A substitutional P impurity at the Te site (P_{Te}) in ZnTe (F-43m) (defect charge of -1) was studied in DFT-HSE06, where its nearest-neighbor P–Zn distance (4 Zn atoms) equals 2.34 Å and its P–Zn stretching force constant for the 4 nearest Zn neighbors equals 5.9 eV/Å².